At the DFT-HSE06 level, NaCuCdSe2 (sodium copper cadmium selenide) (space group #13) shows a calculated band gap of 2.45 eV.

According to DFT-r2SCAN, intermetallic Hf2Rh3 (space group #12) has a calculated band gap of 0.00 eV.